clean TiN(100) surface, reaction MoOCl4 → MoOCl3* + Cl* at a full inhibitor layer of butylphosphonic acid (bound by BuPO3H2 → PC4H10O3* + ½ H2; 5.6 per nm²), in-plane cell area 1.78 nm², pressure of the gas 10 Pa by transition-state theory on r2SCAN+rVV10 (remark: not checked against measurements; a surface atom is drawn up, over an unknown barrier; each molecule is taken to wait as the bound ion; from a constrained structure, not a true saddle; its electronic state is in doubt; the adsorbed precursor is ionized, so this holds only at about one per cell; with estimated vibrations) → Arrhenius activation energy at 400 °C, relative to the adsorbed state 6.03 eV, base-10 logarithm of the Arrhenius A factor for reaction from the adsorbed precursor state in s⁻¹ at 400 °C 10.9, log k (base 10, k in s⁻¹) for the surface reaction from the adsorbed state at 400 °C -34.2